According to evGW0@r2SCAN, BaTa2Se2S4 (Cm) has a computed minimum direct band gap of 2.217 eV.
According to CAM-B3LYP, GaB2P3 (Imm2) has a computed minimum direct band gap of 4.505 eV.
According to HSE06+D3, Sb2Se2Te (R-3m) (+2% uniaxial strain along [11-20]) has a computed minimum direct band gap of 0.827 eV, a strain energy Es of 2.407 meV atom⁻¹ and a longitudinal stress in uniaxial tension (+) or compression (−) of 1.246 GPa.
According to rVV10, CS2 (carbon bisulfide) (Cmce, no. 64) (under an applied pressure of 1 GPa) has a computed minimum direct band gap of 2.443 eV.